Calculated properties

Mo2N in I4_1/amd, tetragonal, Ru at the N position (Ru_N) by RPBE on r2SCAN geometries (remark: not checked against measurements; the host's order may not be its lowest; the perfect host can distort, which makes this less sure; the ideal crystal is unstable in this method) => heat of solution of ruthenium (references: bulk Ru, N2) 5.36 eV
an extra Ru atom in amorphous silicon oxycarbide with 9% C and no H, charge +1, Fermi level at mid-gap, mean over cells' lowest sites by HSE06 on r2SCAN geometries (remark: not checked against measurements; the glass is a bond-switching model) => solution energy referenced to the isolated Ru atom -1.52 eV
vitreous ZrO2, one N2 molecule, at one cell's lowest site, centred 2.01 Å from the nearest atom of the undisturbed glass, closest contact N to Zr 2.41 Å by PBE0-D3(BJ) on r2SCAN+rVV10 geometries (remark: not checked against measurements; a learned potential made the glass; for the intact gas, which may also react with the glass) => solution energy (relative to the free gas, negative if bound) 0.96 eV
vitreous HfO2, one H2O molecule, at one cell's lowest site, centred 2.08 Å from the nearest atom of the undisturbed glass, closest contact H to O 1.43 Å by rev-vdW-DF2 on r2SCAN+rVV10 geometries (remark: not checked against measurements; a learned potential made the glass; bonds of the glass change; for the intact gas, which may also react with the glass) => solution energy (relative to the free gas, negative if bound) -0.65 eV